First-principles data

r²SCAN+rVV10, for one domain at 0 K run on K4AgCl5 in I4 finished: magnitude of the longitudinal piezoelectric coefficient d33 along c = 7.7 pC/N
DFT (r2SCAN) run on Ba₃CaIr₂O₉ in P-3m1, No. 164 finished: variation of reflectance R with polarisation at 633 nm = 2 points, middle principal plasma frequency normalised by the highest = 1, mean imaginary relative permittivity ε″ due to interband transitions in the 800–2500 nm range = 4.8, average 700–1350 nm optical absorption per particle volume for a small spherical nanoparticle in water = 10.0 μm² per μm³, average 400–700 nm optical absorption per particle volume for a small spherical nanoparticle in water = 11.3 μm² per μm³
r²SCAN+rVV10 run on CuI₄K in Cm, No. 8 finished: magnetic moment per atom = 0.00 μB per atom
DFT (r2SCAN) run on Tl2Sb in Pnma, no spin finished: volumetric mass density = 9.17 g/cc, cohesion energy = 2.24 eV atom⁻¹, N(EF) = 0.302 per eV per atom
hybrid DFT (HSE06) run on Ba2Pb in Pnma finished: calculated VBM–CBM gap = 0.38 eV
DFT (r2SCAN) run on SrLaOs2N4 in I4/mmm finished: ΔEf = -0.72 eV atom⁻¹
DFT (PBEsol) run on NaSrHg2Sn2 in P-6m2 finished: 300 K nanowire resistivity for a square cross section 8 nm on a side = 47.3 micro-ohm cm
PBEsol, Reuss's bound at 300 K run on Li2RhSb in F-43m finished: bulk modulus in the Reuss approximation at 300 K calculated with the PBEsol functional = 85.8 GPa